DFT results

SrAl$_2$O$_4$ [#5] | derived from AFQMC on cohesion (with the RPA's size correction) | correlation contribution to E$_{coh}$: 1.74 eV atom⁻¹
SrAgTeF [#129] | derived from AFQMC on cohesion (with the RPA's size correction) | correlation contribution to E$_{coh}$: 1.38 eV atom⁻¹
RbNaS [#129] | derived from AFQMC on cohesion (with the RPA's size correction) | correlation contribution to E$_{coh}$: 1.03 eV atom⁻¹
BaCd$_2$(PO$_4$)$_2$ [#148] | derived from AFQMC on cohesion (with the RPA's size correction) | correlation contribution to E$_{coh}$: 1.89 eV atom⁻¹
Mg$_4$ZnO$_5$ [#12] | derived from AFQMC on cohesion (with the RPA's size correction) | correlation contribution to E$_{coh}$: 1.56 eV atom⁻¹
CuCd$_2$InS$_4$ [#121] | derived from AFQMC on cohesion (with the RPA's size correction) | correlation contribution to E$_{coh}$: 1.40 eV atom⁻¹